First-principles data

Crystal, Symmetry, Theory, Remark, Result
VCo₂S₃, "P2₁/m, No. 11", r²SCAN, -, average spin moment per V atom including induced moments 1.38 Bohr magnetons
SnIn₃Cu₈, "P3m1, No. 156", r²SCAN, -, electronic density of states at the Fermi level N(EF) 0.21 per eV per atom
Na₂GeS₃, "P2₁/c, No. 14", r²SCAN, -, atomic volume 23.4 Å³ per atom
YZnSn2, P4/nmm, r²SCAN, -, distance between the nearest zinc and tin atoms 2.79 angstrom; distance between nearest tin atoms 3.06 angstrom; distance between the nearest yttrium and tin atoms 3.15 angstrom
Ir₅Nb₃, "Cmmm, No. 65", r²SCAN, -, atomic volume 15.4 Å³ per atom
ScBi₂Cs₃S₆, "C2/m, No. 12", r²SCAN+rVV10, -, absolute value of the nuclear quadrupole coupling constant of scandium 4.79 MHz; Sc NQR frequency ν_NQR (highest line) 1.02 MHz
SrFeF4, C2/c, r²SCAN+U, -, 3d orbital population per Fe atom (occupied states) 6.1; mean energy of the filled iron 3d states measured from the valence band edge -3.40 eV; 2p orbital population per F atom (occupied states) 5.8; mean energy of the filled fluorine 2p states measured from the valence band edge -4.89 eV
AlLiAs₂O₇, "C2, No. 5", r²SCAN, -, electron effective mass in a direction tilted 32 degrees from the c axis 0.43 m_0; CB effective mass me* at 32° from the a* direction 0.50 m_0; conduction-band effective mass along b 0.54 m_0
PuU₃Cs₂O₁₂, "R-3m, No. 166", r²SCAN, -, magnetic moment 0.22 μB per atom
Ir₆TaSc, "P4/mmm, No. 123", r²SCAN, -, "Drude plasma frequency 5.62 eV; root-mean-square Fermi velocity 5.09 ×10⁵ m/s; ρ·λ 8.79 ×10⁻¹⁶ Ω m²; ωp,min 5.55 eV; largest principal value of ωp 5.66 eV; ρλ along the most favorable axis 8.70 ×10⁻¹⁶ Ω m²"
Cu₃La₄Sb₈, "P-4m2, No. 115", r²SCAN+rVV10, -, CIELAB lightness 72; CIE a* -1; CIELAB b* -2; colour coordinate C* (CIELAB) 2
C₆H₆N₁₀O₁₀, "P2₁/c, No. 14", r²SCAN+rVV10, -, hole effective mass at 10° from the a axis 7.8 m_0; effective mass of holes at 10° to the ab-plane normal 14 m_0; effective mass of holes in the b direction 40 m_0
alpha-LiSiON, -, r²SCAN, -, stiffness coefficient c44 75.8 GPa; stiffness coefficient c55 115 GPa; stiffness coefficient c66 73.3 GPa
Ir₄Fe₃, "I4/mmm, No. 139", r²SCAN, -, atomic volume 13.4 Å³ per atom
AgK₂GeBr₅, "Cmc2₁, No. 36", r²SCAN+rVV10, -, CBM effective mass 0.67 m_0
Mg2NiAu, P4/mmm, r²SCAN, -, electronic density of states at the Fermi level N(EF) 0.43 per eV per atom
Al₃Fe₂, "I4/mmm, No. 139", r²SCAN, "metallic, and in good metals electrons carry most of the heat", K/μ 1.23; longitudinal wave velocity 7.08 km s⁻¹; transverse speed of sound 4.42 km s⁻¹; average acoustic velocity 4.87 km s⁻¹; characteristic Debye temperature Θ 626 K; minimum lattice thermal conductivity κ_min 1.7 W/m·K
Ru₄Mn₃V, "Pmmm, No. 47", r²SCAN, -, stiffness coefficient c11 328 GPa; stiffness coefficient c12 163 GPa; stiffness coefficient c13 169 GPa; stiffness coefficient c22 379 GPa; stiffness coefficient c23 98.5 GPa; stiffness coefficient c33 377 GPa
Zn₆Pd₄La, "P-6m2, No. 187", r²SCAN, -, main component Vzz of the EFG tensor at La -8.41 ×10²¹ V/m²; EFG asymmetry parameter η at the La site 0.00; absolute value of the nuclear quadrupole coupling constant of lanthanum 41.9 MHz; La NQR frequency ν_NQR (highest line) 8.98 MHz
C₂₈H₂₄Cu₂N₆O₁₂, "P-1, No. 2", r²SCAN+rVV10 shifted to the HSE06 gap, -, refractive index at 589 nm in a direction 18° from the a axis 1.54; refractive index n for 589 nm light polarised at 18° to the c axis 1.94; RI at 589 nm (vibration direction 47° from b) 2.07
Rh₂Sc₃, "P4/mmm, No. 123", r²SCAN, -, stiffness coefficient c11 197 GPa; stiffness coefficient c12 74.0 GPa; stiffness coefficient c13 80.4 GPa; stiffness coefficient c33 128 GPa; stiffness coefficient c44 54.7 GPa; stiffness coefficient c66 42.8 GPa
Ga3Sn(BO3)4, R32, r²SCAN, -, valence-band separation Ev1 − Ev2 within the VBM spin channel 2.01 eV
AuCoV₄C₂, "P-6m2, No. 187", r²SCAN, -, theoretical VBM–CBM gap 0.00 eV
Cu₂Ba₂SeSF₂, "P4mm, No. 99", r²SCAN, -, effective mass of holes in the a–b plane 0.77 m_0
HgCaK₂Cl₆, "R3, No. 146", r²SCAN+rVV10, -, E(VB) − E(VB−1) 0.06 eV
La₈SbAs₃Te₄, "R-3m, No. 166", r²SCAN+rVV10, -, 5d orbital population per La atom (occupied states) 2.1; 4f orbital population per La atom (occupied states) 0.2; occupied La 4f band center relative to the Fermi level -2.19 eV; 5s orbital population per Sb atom (occupied states) 1.4; occupied Sb 5s band center relative to the Fermi level -9.30 eV; 5p orbital population per Sb atom (occupied states) 3.7
Zr₂Y, "Cmcm, No. 63", r²SCAN, -, main component Vzz of the EFG tensor at Y 6.18 ×10²¹ V/m²; EFG asymmetry parameter η at the Y site 0.64
ZnAg₂Pt₅B₂, "P4/mbm, No. 127", r²SCAN, -, reflectivity at 450 nm 51 %; reflectivity at 550 nm 53 %; reflectivity at 633 nm 56 %; reflectivity at 650 nm 57 %
Cs₅Se₂I, "I4/mcm, No. 140", r²SCAN+rVV10, -, energy above the hull (EAH) 34 meV per atom; energy of cohesion 2.75 eV per atom; ρ 4.34 g/cm^3; SOC-corrected formation energy -1.403 eV per atom
ZrCs₂I₂Br₄, "I4/mmm, No. 139", r²SCAN+rVV10, -, conduction-band density-of-states effective mass 4.6 m_0; Nc at 300 K 2.5e+20 per cm³; CB1–CB2 separation 0.00 eV; valence-band hole effective mass 1.3 m_0; density-of-states mass md* for holes 2.9 m_0; hole effective density of states (Nv) at 300 K 1.2e+20 per cm³
HfTi2AgN, P4/mmm, r²SCAN, -, atomic volume 15.1 Å³ per atom
C₆H₁₅NO₄, "C2, No. 5", r²SCAN+rVV10, -, 2p orbital population per N atom (occupied states) 3.8; mean energy of the filled nitrogen 2p states measured from the valence band edge -7.28 eV